Simulation summary

B2 AlRu, biaxially strained by -1.2% in the (001) plane by MACE-MPA-0 (machine-learned potential) => ΔE vs. the undeformed cell 5.046 meV per atom, average in-plane normal stress (+ tensile, − compressive) -4.970 GPa
ordered W₀.₅Mo₀.₅S₂, 2D form, biaxially strained in plane by -2% by Stillinger-Weber (force field) => ΔE vs. the undeformed cell 10.75 meV per atom, average in-plane stress σ_2D (+ tensile, − compressive) -3.212 N/m
ordered Ge₁.₅Si₁.₅N₄ [Cc], biaxially strained by -0.5% in the (100) plane by DFT (PBEsol) => ΔE vs. the undeformed cell 0.757 meV per atom, average in-plane normal stress (+ tensile, − compressive) -1.973 GPa
ordered Cd₀.₂₅Zn₀.₇₅S₀.₇₅Se₀.₂₅ [R3m], under biaxial strain of +3% in the (0001) plane, other dimensions fixed by DFT (PBEsol) => ΔE vs. the undeformed cell 17.85 meV per atom, average in-plane normal stress (+ tensile, − compressive) 4.428 GPa
Co₂GeS₂Se [P2₁], biaxially strained by +2.4% in the (010) plane by PET-OMat-S (machine-learned potential) => ΔE vs. the undeformed cell 15.13 meV per atom, average in-plane normal stress (+ tensile, − compressive) 6.564 GPa
ordered In₀.₇₅Ga₀.₂₅Se [I422], biaxially strained by +2.4% in the (110) plane by DFT (PBE) => ΔE vs. the undeformed cell 5.235 meV per atom, average in-plane normal stress (+ tensile, − compressive) 1.200 GPa
BAs [P63/mmc], -0.5% biaxial strain in the (0001) plane by r2SCAN+rVV10 => ΔE vs. the undeformed cell 1.391 meV per atom, average in-plane normal stress (+ tensile, − compressive) -2.372 GPa
ordered Sn₀.₈₇₅Si₀.₁₂₅ [P3m1], biaxially strained by +0.75% in the (10-10) plane by PET-OMAD-S (machine-learned potential) => ΔE vs. the undeformed cell 0.927 meV per atom, average in-plane normal stress (+ tensile, − compressive) 0.590 GPa
TaNaN₂ [R-3m], biaxially strained by +4.5% in the (0001) plane by DFT (r2SCAN) => ΔE vs. the undeformed cell 70.75 meV per atom, average in-plane normal stress (+ tensile, − compressive) 19.66 GPa
TiO₂ [P3₂21], uniaxially strained by +1.6% along [1-100], zero transverse strain by DFT (PBEsol) => ΔE vs. the undeformed cell 1.279 meV per atom, uniaxial stress (tension positive) 1.608 GPa
ordered Sn₀.₅Ge₀.₅O₂ [Cmmm], +1.2% [010] uniaxial strain by DFT (PBEsol) => ΔE vs. the undeformed cell 1.754 meV per atom, uniaxial stress (tension positive) 4.589 GPa
Hg2ZnS2Se [P3m1], -3% uniaxial strain along [1-100] by DFT (PBE) => ΔE vs. the undeformed cell 3.165 meV per atom, uniaxial stress (tension positive) -1.316 GPa
MgH₂MoO₅ [P-1], uniaxially strained by +2% along [001], zero transverse strain by DFT (PBE) => ΔE vs. the undeformed cell 1.102 meV per atom, uniaxial stress (tension positive) 1.825 GPa
trigonal Se [P3221], -1% uniaxial strain along [0001] by MACE-MPA-0+D3(BJ) (machine-learned potential) (remark: doubtful: it relaxed to a cell whose proportions differ from the given one's by over 8%) => ΔE vs. the undeformed cell 0.279 meV per atom, uniaxial stress (tension positive) -0.307 GPa
TiN, under biaxial strain of -4.5% in the (001) plane, other dimensions fixed by PET-OMAD-S (machine-learned potential) => ΔE vs. the undeformed cell 95.18 meV per atom, average in-plane normal stress (+ tensile, − compressive) -41.92 GPa
Bi₂Te₃ [R-3m], biaxially strained by -1% in the (0001) plane by r2SCAN+rVV10 => ΔE vs. the undeformed cell 1.554 meV per atom, average in-plane normal stress (+ tensile, − compressive) -0.703 GPa
MoSSe [P-6m2], +1% [0001] uniaxial strain by GFN1-xTB (tight binding) (remark: doubtful: it relaxed to a cell whose proportions differ from the given one's by over 8%) => ΔE vs. the undeformed cell 0.460 meV per atom, uniaxial stress (tension positive) 0.714 GPa
Ba2SrCaTi4O12 [I4/mmm], +2% biaxial strain in the (110) plane, other dimensions held by rigid-ion Morse (force field) => ΔE vs. the undeformed cell 10.46 meV per atom, average in-plane normal stress (+ tensile, − compressive) 6.472 GPa
Fe15Co [Pm-3m], +2% uniaxial strain along [001], other dimensions held by MACE-MPA-0 (machine-learned potential) => ΔE vs. the undeformed cell 4.255 meV per atom, uniaxial stress (tension positive) 5.606 GPa
ordered Ge₂.₅Si₀.₅N₄ [F-43m], under biaxial strain of -3% in the (001) plane, other dimensions fixed by DFT (PBEsol) (remark: doubtful) => ΔE vs. the undeformed cell 34.52 meV per atom
MnAs₂O₆ [P-31m], -1.6% [11-20] uniaxial strain by SevenNet-0 (machine-learned potential) => ΔE vs. the undeformed cell 1.906 meV per atom, uniaxial stress (tension positive) -3.491 GPa
rock salt RbCl, biaxially strained by +3% in the (001) plane by PET-MAD-S 1.6 (machine-learned potential) => ΔE vs. the undeformed cell 7.880 meV per atom, average in-plane normal stress (+ tensile, − compressive) 1.058 GPa
Zr₂PbBaO₆ [P4/mmm], +1.6% [001] uniaxial strain by DFT (PBEsol) => ΔE vs. the undeformed cell 3.054 meV per atom, uniaxial stress (tension positive) 4.220 GPa
Bi7AsSe4 [P3m1], +1.5% shear strain between [1-100] and [0001] by GFN1-xTB (tight binding) => ΔE vs. the undeformed cell -2.510 meV per atom, τ -1.012 GPa
ordered Ge₀.₂Si₀.₈C [P3m1], under biaxial strain of +1% in the (0001) plane, other dimensions fixed by PET-MAD-S 1.6+D3(BJ) (machine-learned potential) => ΔE vs. the undeformed cell 3.690 meV per atom, average in-plane normal stress (+ tensile, − compressive) 5.467 GPa
RhCo3Ni4Al8 [P4/mmm], +0.75% shear strain between [110] and [001] by PET-OMat-S (machine-learned potential) => ΔE vs. the undeformed cell 0.271 meV per atom, τ 0.935 GPa
MnFe2Ni9 [P-3m1], +3% uniaxial strain along [11-20] by PET-OMat-S (machine-learned potential) => ΔE vs. the undeformed cell 6.753 meV per atom, uniaxial stress (tension positive) 6.166 GPa
Ti4CN3 [C2/m], -1.2% biaxial strain in the (001) plane by GFN1-xTB (tight binding) => ΔE vs. the undeformed cell 3.140 meV per atom, average in-plane normal stress (+ tensile, − compressive) -5.082 GPa
zinc blende InN, biaxially strained by -2% in the (001) plane by GFN1-xTB (tight binding) => ΔE vs. the undeformed cell 4.648 meV per atom, average in-plane normal stress (+ tensile, − compressive) -2.142 GPa
ordered Hf₀.₅Zr₀.₅O₂ [Cmmm], +0.8% [001] uniaxial strain by PET-OMat-S (machine-learned potential) => ΔE vs. the undeformed cell 0.950 meV per atom, uniaxial stress (tension positive) 2.867 GPa
MoP₂ [C2/m], biaxially strained by -1.5% in the (001) plane by PET-OMAD-S (machine-learned potential) => ΔE vs. the undeformed cell 7.091 meV per atom, average in-plane normal stress (+ tensile, − compressive) -5.508 GPa
Ge₂SiN₄ [P2₁/m], biaxially strained by +2% in the (001) plane by DFT-LDA (remark: doubtful) => ΔE vs. the undeformed cell 10.84 meV per atom